DFT results

free-standing monolayer 1T-ZrSe2 by rev-vdW-DF2 (remark: such values missed their lab check) -> E_V relative to E_vac -5.76 eV
a free-standing (101) film of 12 cation layers cut from polar orthorhombic (Pca21) HfO2, polar axis c, 1×2 cell, with 1 × (O²⁻ added on the positive face and O²⁻ taken off on the negative face) per 73 Å² cell by r²SCAN+rVV10 (remark: not checked against measurements) -> effective coordination number CN_eff for cation plane 1, starting from the surface with positive polarization charge 4.9, effective coordination number CN_eff for cation plane 2, starting from the surface with positive polarization charge 6.2, effective coordination number CN_eff for cation plane 3, starting from the surface with positive polarization charge 6.8, effective coordination number CN_eff for cation plane 4, starting from the surface with positive polarization charge 6.8, effective coordination number CN_eff for cation plane 5, starting from the surface with positive polarization charge 6.8, effective coordination number CN_eff for cation plane 6, starting from the surface with positive polarization charge 6.8
clean TiN(100) surface, reaction [C2H2N3]* + Ru(tmm)(CO)3 → [C2H2N3]Ru(tmm)(CO)2* + CO (Ru(tmm)(CO)3 = tricarbonyl(trimethylenemethane)ruthenium) at a full inhibitor layer of 1,2,4-triazole (bound by triazole → C2H2N3* + ½ H2; 5.6 per nm²), supercell area of 1.78 nm² by r²SCAN+rVV10 (remark: its electronic state is in doubt) -> net Bader charge of the reacting N atom at the TS -1.26 e, net Bader charge of the reacting Ru atom at the TS 0.97 e, net Bader charge of the reacting C atom at the TS 1.12 e
polar orthorhombic (Pca21) HfO2 with Al on 6.25% of the cation sites and compensating vacancies on 1.56% of the O sites, (111) film at +1% biaxial strain, one quasi-random Hf30Al2O63 cell, uniform polarization reversal through the tetragonal structure by r²SCAN+rVV10 (remark: not checked against measurements; the tetragonal structure is distorted) -> energy barrier for polarization reversal 60.3 meV per formula unit, ΔE between final and initial polarization states, E_final − E_initial, with dopants kept on their original sites 40.9 meV per formula unit, ferroelectric polarization P_s along c, half of the total reversal 2P_s 42.1 μC cm⁻², spontaneous polarization P_s perpendicular to the film plane 24.3 μC cm⁻²
the Zr vacancy on Si-terminated C49 ZrSi2(021), ideal cut by r2SCAN meta-GGA (remark: not checked against measurements; its lowest form is Si vacancy plus Si on Zr's site; a lower path may exist; a lower form of the defect may exist; another, rearranged cut of this plane is lower; this ideal face wouldn't be stable in equilibrium; an unusually large prefactor, for which the harmonic approximation is untested) -> Vineyard attempt frequency across [100] 26000 THz
isolated neutral W–W atom pair, lowest state found, referenced to the free atoms by scalar-relativistic Hartree-Fock (remark: not checked against measurements; lacks spin-orbit coupling, which matters here) -> interaction energy ΔE_int at 1.1 Å 161.9 eV, interaction energy ΔE_int at 1.2 Å 98.17 eV, interaction energy ΔE_int at 1.3 Å 59.51 eV, interaction energy ΔE_int at 1.4 Å 36.03 eV, interaction energy ΔE_int at 1.5 Å 21.99 eV, interaction energy ΔE_int at 1.6 Å 13.63 eV
amorphous-phase InGaZnO4, O atom (neighbours Ga at 1.93 Å (which has 4 O), Zn at 1.98 Å (5 O), Zn at 2.14 Å (4 O), In at 2.15 Å (6 O)), no defects, quench #3, broadening = 1 eV, energy calibrated to expt. ZnO peak by r²SCAN with a full core hole (remark: not checked against measurements; a learned potential made the glass) -> O K-edge absorption cross section at the 1st of 3 peaks 1.64 Mb, peak absorption cross section at the oxygen K edge (2nd peak out of 3) 0.71 Mb, oxygen K-edge X-ray absorption cross section at peak 3 of 3 0.42 Mb
ligand-elimination step IrCl* + H* → Ir* + HCl* on Ir(111) by harmonic transition-state theory on optB88-vdW//rev-vdW-DF2 (remark: the same calculation in rev-vdW-DF2 missed its lab check on barriers; only an estimate, as no saddle converged) -> log10(k_f/s⁻¹) at 200 °C, per site at unit coverages -7.7, log10(k_f/s⁻¹) at 300 °C, per site at unit coverages -4.0, log10(k_f/s⁻¹) at 400 °C, per site at unit coverages -1.4, log₁₀(k_−1/s⁻¹), reverse step, per site with θ = 1 for each reacting adsorbate, T = 300 °C 12.6
gaseous OsO2 by PBE0-D3(BJ) -> dipole moment 1.89 D, energy of the highest-lying occupied molecular orbital -7.91 eV, calculated frontier orbital energy gap 3.59 eV, ZPE 13.9 kJ/mol, standard molar entropy at 298 K 283 J/(mol K), harmonic IR peak position of the most intense band 1009 cm⁻¹
the gas-phase protolysis TiBr4 + N2H4 → Ti(NH2NH)Br3 + HBr by r²SCAN-D4 on a saddle from the learned potential OrbMol-v2 (remark: not checked against measurements; DFT didn't confirm this saddle) -> relative electronic energy of the singlet TS for step 1 of 2 (separated reactants taken as zero) -14.6 kJ/mol
O vacancy in the vicinity of the a-Al2O3/a-ZrO2 interface, d = 1.1 Å from interface 2 into a-Al2O3, first shell 2 Al / 1 Zr by HISS (remark: one site in one model; a lower structure may be missing; the same calculation in HSE06 missed its lab check) -> effective correlation energy U_eff at charge state +1 -0.50 eV
BOBr⁻(g) → BO(g) + Br⁻(g) by ωB97M-V//ωB97X-D3(BJ) (remark: not checked against measurements) -> dissociation energy at 0 K 1.56 eV
Ru(0001) (clean surface), reaction Ru(EtCp)2 → C14H17Ru* + H* (by C-H scission; Ru(EtCp)2 = bis(ethylcyclopentadienyl)ruthenium) at a full inhibitor layer of 1,3-dimethylimidazol-2-ylidene (bound by IMe → C5H7N2* + ½ H2; 3.8 per nm²), A = 1.57 nm², P = 10 Pa by transition-state theory on optB88-vdW//r²SCAN+rVV10 (remark: not checked against measurements; a higher saddle may lie on the way; assumes that the H is carried off; with estimated vibrations) -> log10 of the site-normalized net reaction rate in s⁻¹ at 150 °C, with competing channels neglected -26.1, log10 of the site-normalized net reaction rate in s⁻¹ at 250 °C, with competing channels neglected -21.4, log10 of the site-normalized net reaction rate in s⁻¹ at 350 °C, with competing channels neglected -18.2
Mo(110) (clean surface), reaction [C4H9S]* + Hf(NMe2)4 → NMe2* + [C4H9S]Hf(NMe2)3 (Hf(NMe2)4 = tetrakis(dimethylamido)hafnium) at a full inhibitor layer of butanethiol (bound by BuSH → C4H9S* + ½ H2; 5.9 per nm²), less one molecule per cell,, A = 1.54 nm², P = 10 Pa by transition-state theory on rev-vdW-DF2//r²SCAN+rVV10 (remark: not checked against measurements; from a constrained structure, not a true saddle; with estimated vibrations) -> log10 of the rate constant from the adsorbed state in s⁻¹ at 250 °C -43.5
Hf(0001)/w-GaN(0001)/Hf(0001) junction in short circuit, 8 cation planes thick, hcp Hf strained to fit the film, single domain by r²SCAN+rVV10 (remark: not checked against measurements; an interface reacted) -> out-of-plane electric field in the film (negative when opposite to the polarization) 7.0 MV/cm
adsorbate-free Pt(111), one impact of a neutral 6.8 eV Xe atom, target at 0 K, bombarded at 30° to the normal, line of incidence 1.00 and 1.90 Å from two Pt atoms in the top surface plane, depth zero at the highest host atom, negative on the vacuum side by r²SCAN molecular dynamics (remark: one trajectory, not a mean) -> projectile kinetic energy at 1.3 fs 6.86 eV, projectile kinetic energy at 24 fs 6.91 eV, projectile kinetic energy at 44.4 fs 6.90 eV, projectile kinetic energy at 64.9 fs 6.60 eV, projectile kinetic energy at 86.4 fs 5.37 eV, projectile kinetic energy at 107.2 fs 1.99 eV